PBEsol gives CdMgO₃Zn [No. 4] (ε_biax = +1.5% in the (001) plane) (remark: doubtful: it relaxed to a cell whose proportions differ from the given one's by over 8%) a mean electron mass of 0.20 electron masses.
PBE gives a freestanding sheet of PdPtS₄ (in-plane εxx = εyy = -3%) (remark: doubtful) a mean electron mass of 0.50 electron masses.